crystal; space group; theory; remark; energy of formation [eV per atom]
Hg4S3Se; Pmn21; PET-MAD-S 1.6 (machine-learned potential); -; -0.2
Ta2Ru2CN3; Pmm2; vdW-DF-cx; doubtful: it includes the strain energy of another functional's geometry; -0.4
Hf2CuIn; P4/mmm; r²SCAN; -; -0.2
Pb5Si3; #215; HSE06; doubtful: it includes the strain energy of another functional's geometry; 0.4
MoTi2Nb3; #38; HSE06; -; 0.0
InAlLa2O6; #148; GGA-PBEsol; -; -2.9
Ru2CaSiGe; #107; vdW-DF-cx; -; -0.6
Cu2BeGeSe2S2; #5; GGA-PBEsol; -; -0.4
GaNb3C2; #194; vdW-DF-cx; doubtful: it includes the strain energy of another functional's geometry; -0.7
TiGa4O8; #12; HSE06; -; -2.2
Hg6CdSe5Te2; #160; SevenNet-l3i5 (machine-learned potential); -; -0.2
HfLaP2; #166; LDA; -; -1.5
Zn5Al3P4; #8; GGA-PBEsol; -; 0.1
Al6Ni2PtCoRu2; #107; optB88-vdW; doubtful: it includes the strain energy of another functional's geometry; -0.7
SnTe2; #139; rev-vdW-DF2; -; -0.1
La3Ga2; I4/mmm; r²SCAN; -; -0.5